Computed values

When ordered FrNa₀.₅Li₁.₅P [No. 6] is calculated with r²SCANh (remark: doubtful: it includes the strain energy of another functional's geometry), the mixing energy relative to FrNa₂P and FrLi₂P in the Pmmn structure is 27.23 meV per atom.
We ran LDA (VWN) on FrNaLiP [Pmn21] (remark: doubtful: it includes the strain energy of another functional's geometry) and found that its mixing energy relative to FrNa₂P and FrLi₂P in the Pmmn structure is 50.12 meV per atom.
When ordered FrNa₁.₅Li₀.₅P [No. 6] is calculated with r2SCAN, the mixing energy relative to FrNa₂P and FrLi₂P in the Pmmn structure is 27.14 meV per atom.